Simulation summary

r²SCAN run on (120)-oriented beta-PtO2 surface (Pnnm, orthorhombic) (remark: may be polar) finished: E_surf = 1.81 J/m^2
PET-MAD run on LaNi3 (R-3m), (0001) surface finished: MLIP transition-state energy for N2 dissociation on MLIP-relaxed structures = -0.49 eV, adsorption energy of intact N2 from a machine-learned potential, with geometries optimized by the same potential = -1.37 eV, co-adsorption energy of neighbouring N2 fragments from a machine-learning interatomic potential at its own optimised geometries = -1.06 eV
r²SCAN run on ordered Hf0.5Ti0.5N (R-3m, rhombohedral), face: (0 0 1), rich: N finished: minimum surface energy over (001) terminations at the highest allowed nitrogen chemical potential = 2.51 J/m^2, work function of the most stable (001) termination in the N-rich limit = 6.97 eV
r2SCAN+rVV10 run on HfMoTc2 intermetallic (Fm-3m, cubic), (110) face finished: E_vac − EF = 4.59 eV
the learned potential PET-MAD, at its own relaxed structure and not DFT's run on Hg2ScO2 (P-3m1) finished: equilibrium volume predicted by a machine-learned interatomic potential = 16.44 Å³/atom, MLIP formation energy (MLIP-relaxed structures) = -1.904 eV/atom, formation energy with respect to competing phases, with relaxations and energies from the same ML interatomic potential = 116 meV/atom
r2SCAN+rVV10 run on cesium iridium phosphide CsIr2P2 (I4/mmm, tetragonal), (001) face finished: E_surf = 0.51 J/m^2
r2SCAN+rVV10 run on BaCaTe2 (R-3m) finished: E_form = -2.00 eV/atom
r²SCAN run on TlScO2 (R-3m) finished: E_form = -2.55 eV/atom
PBEsol rigid separation run on HfN/HfO2/SiO2 stack (t_HfO2 = 2.5 nm, t_SiO2 = 0.4 nm) with 2 cap-plane Al and 2 oxygen-plane N atoms finished: W_sep = 6.25 J/m^2
r²SCAN run on MoS2: monolayer MoS2 with 1 C and 1 H added, and 3 S removed, structure 32b55a finished: energy difference ΔE with respect to the starting configuration = -0.51 eV
PBE electron-phonon scattering with PBE bands corrected to HSE06, in an energy-diffusion equation run on 10-micron film of 2H GaN doped to a level of 6 x 10^15 per cm³ finished: v_drift of electrons at breakdown = 1.08 10⁷ cm/s
VASP (PBE) run on 1.22-micron-thick AlGaAs2 with 1E15/cm³ doping finished: electrical breakdown voltage = 39.2 V, log10 of the tunneling current at the breakdown voltage = -9.48 A/cm², field at which the hole ionization coefficient β equals 10⁴ cm⁻¹ = 0.347 MV/cm
an estimate of Eu²⁺'s light (r2SCAN+U ΔSCF and a learned potential's force constants, scaled to measurement) run on SrCaSiSe2S2 (Pnma) finished: Eu²⁺ 5d-4f PL energy (est.) = 2.33 eV
r²SCAN run on Y2SbTe (P4/mmm, tetragonal) finished: net spin moment = 0.00 μB/atom
VASP (PBE, half hole) run on surface with HO–Si(O)–O–Si–CH3 dimers under +0.5% strain finished: O 1s core-level shift = 0.63 eV, Si 2p chemical shift for the right-hand atom = 1.14 eV
r²SCAN run on strontium palladium arsenide SrPd2As2 (P4/mmm, tetragonal) finished: V/N = 20.2 Å³/atom
GGA-PBE run on strontium rhodium boride SrRh3B2 (P6/mmm, hexagonal), (10-10) face finished: E_surf = 1.59 J/m^2
Quantum ESPRESSO (PBE, equivalent core) run on F–Si–Si–OH dimer with O inserted into the dimer bond finished: O 1s core-level shift = -0.01 eV, left-atom Si 2p BE shift = 2.18 eV, Si 2p chemical shift for the right-hand atom = 1.80 eV
HSE run on LiGaGeO4 (P4122, tetragonal) finished: theoretical min. direct gap = 4.85 eV
a fit to the RPA's screening (on r2SCAN's bands) run on potassium zinc oxide K2ZnO2 (Ibam, orthorhombic) finished: screening wavenumber = 1.35 Å⁻¹
r²SCAN run on praseodymium magnesium germanide PrMgGe (P4/nmm, tetragonal), (111) face finished: E_surf = 0.85 J/m^2
r²SCAN run on CsRh2P2 (I4/mmm), (001) surface finished: E_surf = 0.34 J/m^2
r²SCAN run on NdTmSiO5 (P21/c, monoclinic) (remark: 4f levels left out) finished: theoretical min. direct gap = 4.99 eV
r²SCAN run on lanthanum magnesium silicide LaMgSi (I4/mmm, tetragonal) finished: V/N = 24.8 Å³/atom